Simulation summary

With r²SCAN, we obtain for SnGe₅ (tin germanide) (space group No. 156) a lowest optical phonon at the zone centre (negative if imaginary) of 49.06 cm⁻¹.
Calculations on Nb₂Fe₃Sn₂ intermetallic (space group No. 160) (in the unit cell of Nb₂Ru₃Sn₂) with GGA-PBEsol yield a lowest optical phonon at the zone centre (negative if imaginary) of 109.7 cm⁻¹.
With r2SCAN+D3(BJ), we obtain for In₂Bi₂Se₅ (indium bismuth selenide) (space group No. 164) ((0001) biaxial strain, ε = -3%) a lowest optical phonon at the zone centre (negative if imaginary) of 22.81 cm⁻¹.
With PBEsol+D3(BJ)-ATM+SOC, we obtain for cassiterite (tin dioxide) ((100) biaxial strain, ε = +1.5%) a lowest optical phonon at the zone centre (negative if imaginary) of 106.4 cm⁻¹.